DFT results

Formula & Symmetry & Case & measured & Theory & Remark & Result \\
\hline
LiMgZnBeScSe$_5$ & Pm, no. 6 & - & - & r2SCAN & - & enthalpy of formation -1.33 eV/atom \\
Ta$_{16}$InSe$_7$ & P4mm, no. 99 & - & - & r2SCAN+rVV10 & - & net magnetization 0.00 μB/atom \\
NiIrSn2 & P-3m1 & - & - & r2SCAN & - & enthalpy of formation -0.25 eV/atom \\
Ni$_8$AlGe$_7$Te$_8$O$_{48}$ & P312, no. 149 & - & - & r2SCAN+U & the magnetic order is undecided & net magnetization 0.12 μB/atom \\
BaZrO3 & Imma & - & - & DD-RSH-CAM with spin-orbit coupling & - & theoretical smallest vertical gap relative to the band gap E$_g$, both from DD-RSH-CAM 0.00 eV \\
NaLiRh$_5$CuAu$_4$In$_{20}$ & Cm, no. 8 & - & - & r2SCAN & - & cell volume per atom 21.2 A^3/atom \\
Pb$_3$WN$_4$ & I$\bar{4}$3m, no. 217 & - & - & HSE06 & - & theoretical smallest valence-to-conduction band separation at the same k-point 1.90 eV; volumetric mass density 10.29 g cm⁻³; energy relative to competing phases 595 meV/atom \\
HgZn$_2$GaAsSe$_3$ & Pmm2, no. 25 & - & - & DD-r2SCANH with spin-orbit coupling & - & lowest direct band-to-band transition energy minus band gap in DD-r2SCANH 0.00 eV \\
Na$_8$CaZnW$_2$N$_8$ & C2, no. 5 & - & - & the study of doping limits (r2SCAN, against HSE06's band edges) & - & n-type doping limit (E$_{CBM}$ − E$_F$) 1.04 eV \\
Cs4Zn5W6O25 & R3 & - & - & r2SCAN & - & E$_{ST}$ (electron) 0.66 eV; separation between the self-trapped electron level and the bottom of the conduction band 2.00 eV; self-trapping energy of a metal- or metalloid-centered electron polaron 0.66 eV \\
Ba3Zr8N12 & P-3m1 & - & - & r2SCAN & - & net magnetization 0.00 μB/atom \\
Y$_2$In$_{12}$Sn$_{10}$PTe$_{23}$ & Imm2, no. 44 & - & - & r2SCAN+rVV10 & - & volumetric mass density 6.47 g cm⁻³; energy relative to competing phases 62 meV/atom; cohesive energy E$_c$ 3.27 eV/atom; N(E$_F$) 0.37 per eV per atom \\
ZnGa$_{14}$GeN$_{16}$ & P$\bar{4}$m2, no. 115 & - & - & r2SCANh & - & net magnetization 0.00 μB/atom \\
CsPa$_3$O$_2$N$_4$ & P$\bar{3}$m1, no. 164 & - & - & r2SCAN+rVV10 & - & cell volume per atom 15.8 A^3/atom \\
CoSbS & Pbca, no. 61 & - & - & an optimally tuned hybrid (PBE-based, with a spin-orbit correction) & - & theoretical direct–fundamental bandgap difference (optimally tuned hybrid functional) 0.02 eV \\
Sr$_7$MgPt$_8$F$_{48}$ & R$\bar{3}$, no. 148 & - & - & r2SCAN0 & - & volumetric mass density 5.20 g cm⁻³; energy relative to competing phases 32 meV/atom \\
Cd$_4$Nb$_2$O$_9$(10$\bar{1}$4) & P$\bar{3}$c1, no. 165 & - & - & r2SCAN & - & surface formation energy 0.91 J/m² \\
ScGe$_4$Te$_2$(0001) & R$\bar{3}$m, no. 166 & - & - & r2SCAN & - & surface formation energy 0.05 J/m² \\
Ca$_2$Ge$_3$O$_8$ & C2/m, no. 12 & - & - & HSEsol & - & theoretical smallest valence-to-conduction band separation at the same k-point 5.52 eV; volumetric mass density 4.79 g cm⁻³ \\
YCoSn$_2$ & P2$_1$/m, no. 11 & - & - & r2SCAN & - & volumetric mass density 7.24 g cm⁻³; cohesive energy E$_c$ 4.23 eV/atom; N(E$_F$) 0.297 per eV per atom \\
GaO & Pbca, no. 61 & - & - & r2SCAN & - & enthalpy of formation -1.75 eV/atom \\
SrLaMgSbO$_6$ & P2$_1$, no. 4 & - & - & r2SCAN+U, scaled to measurement & - & r²SCAN+U emission energy E$_{em}$ of Mn²⁺ 1.87 eV \\
Cs$_2$ZnTe$_2$ & Pccm, no. 49 & - & - & r2SCAN+rVV10 & - & K$_0$ 17 GPa \\
V$_{36}$Au$_{12}$C$_{25}$ & P31m, no. 157 & compare: mixture & - & LDA & - & volume V calculated within the local density approximation (LDA) 10.71 A^3/atom; formation energy in the local density approximation -0.522 eV/atom \\
Ga2SbAs & I-42d & - & - & r2SCAN+rVV10 & - & hydrogenic donor ionization energy E$_D$ 2.4 meV; donor Bohr radius 196.8 Å; total (electronic + ionic) dielectric constant ε$_0$ for screening of a point charge 15.1 \\
zinc-blende GaN & F$\bar{4}$3m, no. 216 & - & band gap 3.3 eV (zincblende, 0 K) & r2SCAN & - & theoretical band gap E$_g$ 2.17 eV \\
Sc$_2$In$_2$C & P$\bar{3}$m1, no. 164 & - & - & r2SCAN+rVV10 & - & rigidity modulus 53 GPa; Young modulus 133 GPa \\
AcNi$_2$As$_2$ & Pnma, no. 62 & - & - & r2SCAN & - & net magnetization 0.00 μB/atom \\
W$_7$Tc$_5$Zn$_2$Si$_{22}$H & Cm, no. 8 & no spin & - & r2SCAN & - & volumetric mass density 8.75 g cm⁻³; cohesive energy E$_c$ 5.59 eV/atom; N(E$_F$) 0.165 per eV per atom \\
LaYAl$_2$O$_6$ & Pmc2$_1$, no. 26 & - & - & r2SCAN & - & elongation of the Wulff shape 1.01 \\
LiC$_{32}$O$_4$N$_2$H$_{33}$ & P1, no. 1 & - & - & r2SCAN+D4 & - & volumetric mass density 1.42 g cm⁻³; energy relative to competing phases 195 meV/atom \\
CuPS(100) & Pnma, no. 62 & - & - & r2SCAN & - & work function 4.39 eV \\